First-principles data

r2SCAN meta-GGA predicts that Sc2Te (space group I4/mmm) has a lowest zone-center optical phonon frequency (negative if imaginary) of 88.85 cm⁻¹. DFT (PBEsol) predicts that Zn2MgSe3 (space group Cmc2_1, no. 36) (remark: without LO-TO splitting) has a highest phonon wavenumber at q = 0 (without LO–TO splitting) of 278 cm⁻¹. DFT (PBEsol) gives AlZnPdRh (space group P4mm, no. 99) (using the RhPdZnGa cell parameters) a theoretical energy band gap of 0.00 eV. PET-OMAD-S (machine-learned potential) predicts that RuIr3Ga4 (space group Im-3m) has an enthalpy of formation of -0.42 eV/atom.